1. GeSi₃O₈ in Cmmm, Al incorporated on the Si sublattice (site 1 of 2), 1/6 substitution: DFT (PBEsol) lattice constant a 6.047 Å, lattice constant b 6.039 Å, lattice constant c 5.507 Å, mean distance from the doped site to its 6 nearest neighbours 1.872 Å, change in volume per atom 1.807 %